At the PET-OMat-S (machine-learned potential) level, KCoGaF6 [P312, no. 149] (remark: without LO-TO splitting) shows a highest zone-center phonon of 481 cm⁻¹.
At the MACE-MPA-0 (machine-learned potential) level, Sc2Ag [I4/mmm] (remark: without LO-TO splitting) shows a highest zone-center phonon of 166 cm⁻¹.
According to PET-OMat-S (machine-learned potential), TaMoW6 [Cmmm, no. 65] (remark: without LO-TO splitting) has a highest zone-center phonon of 228 cm⁻¹.
According to PET-OMAD-S (machine-learned potential), GeSSe [I212121, no. 24] (remark: without LO-TO splitting) has a highest zone-center phonon of 373 cm⁻¹.
At the PET-OMat-S (machine-learned potential) level, YIrAl [P-62m, no. 189] (remark: without LO-TO splitting) shows a highest zone-center phonon of 322 cm⁻¹.
According to PET-OMAD-S+D3(BJ) (machine-learned potential), C12H14N4O6Zn [P-1] (remark: without LO-TO splitting) has a highest zone-center phonon of 3137 cm⁻¹.
According to DFT-r2SCAN, TiCoGe [P63/mmc, no. 194] (remark: without LO-TO splitting) has a highest zone-center phonon of 354 cm⁻¹.
At the DFT-PBEsol level, MgPbSnTe3 [P3m1, no. 156] (remark: without LO-TO splitting) shows a highest zone-center phonon of 196 cm⁻¹.
According to DFT-PBEsol, Zr3GeN [Cmcm] (remark: without LO-TO splitting) has a highest zone-center phonon of 560 cm⁻¹.
According to DFT-PBEsol, Y3Ru2Sn [P4/mmm, no. 123] (remark: without LO-TO splitting) has a highest zone-center phonon of 222 cm⁻¹.
At the EAM (force field) level, WPt4Cu3 [I4/mmm, no. 139] (remark: without LO-TO splitting) shows a highest zone-center phonon of 216 cm⁻¹.
According to PET-OMat-S (machine-learned potential), Co5Ni7 [C2/m, no. 12] (remark: without LO-TO splitting) has a highest zone-center phonon of 271 cm⁻¹.
At the MACE-MPA-0 (machine-learned potential) level, AgCd2GaTe4 [I-42m, no. 121] (remark: without LO-TO splitting) shows a highest zone-center phonon of 172 cm⁻¹.
At the DFT-HSE06 level, TaRuGe [P-6m2, no. 187] (remark: without LO-TO splitting) shows a highest zone-center phonon of 278 cm⁻¹.
At the DFT-r2SCAN level, B1 chromium monocarbide (-1% biaxial strain in the (001) plane) (remark: doubtful; without LO-TO splitting) shows a highest zone-center phonon of 486 cm⁻¹.
According to PET-MAD-S 1.6 (machine-learned potential), CaPdAlGe [R3m] (remark: without LO-TO splitting) has a highest zone-center phonon of 336 cm⁻¹.
At the SevenNet-0 (machine-learned potential) level, Ag2CdGeS2Se2 [Fmm2, no. 42] (remark: without LO-TO splitting) shows a highest zone-center phonon of 318 cm⁻¹.
At the DFT-PBEsol level, HgTa2O6 [P42/mnm] (remark: without LO-TO splitting) shows a highest zone-center phonon of 892 cm⁻¹.
According to rVV10, LuTaS4 [P2/m, no. 10] (remark: without LO-TO splitting) has a highest zone-center phonon of 340 cm⁻¹.
At the PET-OMAD-S (machine-learned potential) level, Hf3AlN2 [Immm, no. 71] (remark: without LO-TO splitting) shows a highest zone-center phonon of 518 cm⁻¹.
At the DFT-PBEsol level, Mn5Mo2 [I4/mmm, no. 139] (remark: doubtful; without LO-TO splitting) shows a highest zone-center phonon of 283 cm⁻¹.
At the PET-OMat-S (machine-learned potential) level, MoFeGaC [P-3m1, no. 164] (remark: without LO-TO splitting) shows a highest zone-center phonon of 646 cm⁻¹.
According to PET-OMat-S (machine-learned potential), Ni3Bi [I4/mmm, no. 139] (remark: without LO-TO splitting) has a highest zone-center phonon of 197 cm⁻¹.
At the PET-MAD-S 1.6+D3(BJ) (machine-learned potential) level, C6HBr2N3O6 [C2, no. 5] (remark: without LO-TO splitting) shows a highest zone-center phonon of 3188 cm⁻¹.